Computed values

CrPd6Sn in P4/mmm, neutral Pd-on-Cr antisite, 32-atom cell by mBEEF → electronic DOS in a window of about ±0.4 eV centered on the Fermi energy 0.928 states/eV per atom, near-E_F spin polarization 21.81 %, cell spin magnetic moment 10.48 μ_B, largest local spin magnetic moment μ_spin 3.553 μ_B
HfV8W3 in P3m1, neutral W vacancy (next to 3 Hf, 12 V and 1 W), 36-atom cell by mBEEF → electronic DOS in a window of about ±0.4 eV centered on the Fermi energy 0.973 states/eV per atom
Ti2TaNi2Al5 in P4/mbm, neutral Al-on-Ti antisite, 40-atom cell by r2SCAN+rVV10 → electronic DOS in a window of about ±0.4 eV centered on the Fermi energy 0.571 states/eV per atom
CsCl-type TiRu, Zn substituting for Ru (Zn_Ru), sublattice concentration 1/16 by r2SCAN+SOC → electronic DOS in a window of about ±0.4 eV centered on the Fermi energy 0.303 states/eV per atom
TiCu3Te3Se in R3m by r2SCAN+SOC → electronic DOS in a window of about ±0.4 eV centered on the Fermi energy 0.609 states/eV per atom
Zr2Ti2NbN5 in R-3m, W substituting for Nb (W_Nb), sublattice concentration 1/4 by rMS-RPBEl → electronic DOS in a window of about ±0.4 eV centered on the Fermi energy 0.399 states/eV per atom
MgSc4PtCu2 in R-3m, neutral vacant Cu site (Vac_Cu), simulation box of 32 atoms by r2SCAN → electronic DOS in a window of about ±0.4 eV centered on the Fermi energy 0.751 states/eV per atom
AuIn2 in Fm-3m, Be substituting for In, 1 in 16 by MS0 (remark: doubtful) → electronic DOS in a window of about ±0.4 eV centered on the Fermi energy 0.290 states/eV per atom
PtPd4Cu4 in I4/mmm, neutral Cu vacancy, 27-atom cell by SOGGA → electronic DOS in a window of about ±0.4 eV centered on the Fermi energy 1.096 states/eV per atom
VMnFeGa in F-43m by PBEsol → electronic DOS in a window of about ±0.4 eV centered on the Fermi energy 0.754 states/eV per atom, near-E_F spin polarization -56.86 %, largest local spin magnetic moment μ_spin 0.801 μ_B
BaMgAu2Ga in I-4m2 by PBEsol → electronic DOS in a window of about ±0.4 eV centered on the Fermi energy 0.531 states/eV per atom
MnRhCoSi in F-43m by PBEsol → electronic DOS in a window of about ±0.4 eV centered on the Fermi energy 0.404 states/eV per atom, near-E_F spin polarization 38.63 %, largest local spin magnetic moment μ_spin 3.294 μ_B
Co2Si-type Pd2Sn, Bi substituting for Sn (Bi_Sn), sublattice concentration 1/8 by MS-B86bl → electronic DOS in a window of about ±0.4 eV centered on the Fermi energy 0.379 states/eV per atom
ordered NbWS2.5Se1.5 in P1, Br substituting for Se (Br_Se) (site 1 of 3), sublattice concentration 1/6 by rVV10 → electronic DOS in a window of about ±0.4 eV centered on the Fermi energy 0.429 states/eV per atom
FeAl6 in Cmcm by r2SCAN-L → electronic DOS in a window of about ±0.4 eV centered on the Fermi energy 0.330 states/eV per atom
WFe2Al in P4/mmm by LDA → electronic DOS in a window of about ±0.4 eV centered on the Fermi energy 0.894 states/eV per atom
TaPtCuZn in F-43m, Ni substituting for Pt (Ni_Pt), sublattice concentration 1/8 by BEEF-vdW → electronic DOS in a window of about ±0.4 eV centered on the Fermi energy 0.404 states/eV per atom
NbWS3Se in Pm, neutral vacant Se site (Vac_Se), simulation box of 36 atoms by optB88-vdW → electronic DOS in a window of about ±0.4 eV centered on the Fermi energy 0.382 states/eV per atom
Fe4Pt3Ni in P4/mmm, Cu substituting for Pt (Cu_Pt) (site 2 of 2), dopant: Cu, 8.33% by r2SCAN → electronic DOS in a window of about ±0.4 eV centered on the Fermi energy 0.656 states/eV per atom, near-E_F spin polarization -56.52 %, cell spin magnetic moment 56.72 μ_B, largest local spin magnetic moment μ_spin 3.240 μ_B
CaPdSnGe in Cmc21 by SOGGA → electronic DOS in a window of about ±0.4 eV centered on the Fermi energy 0.361 states/eV per atom
Ba2AuSn3 in Fmmm, Al substituting for Sn (Al_Sn) (site 1 of 2), sublattice concentration 1/12 by r2SCAN+SOC → electronic DOS in a window of about ±0.4 eV centered on the Fermi energy 0.367 states/eV per atom
Pd8As2P in P-1 by rev-vdW-DF2 → electronic DOS in a window of about ±0.4 eV centered on the Fermi energy 0.362 states/eV per atom
Mn2Fe2Co in I4/mmm, Mg substituting for Mn, 1 in 10 by HISS → electronic DOS in a window of about ±0.4 eV centered on the Fermi energy 0.250 states/eV per atom, near-E_F spin polarization -12.42 %, cell spin magnetic moment 71.13 μ_B, largest local spin magnetic moment μ_spin 3.732 μ_B
Ti5Cr3N8 in P4mm by r2SCAN → electronic DOS in a window of about ±0.4 eV centered on the Fermi energy 0.347 states/eV per atom, near-E_F spin polarization -7.35 %, Hill-averaged shear modulus G_H 192.5 GPa, VRH-averaged elastic modulus E 469.5 GPa, C11 527.9 GPa, C12 171.6 GPa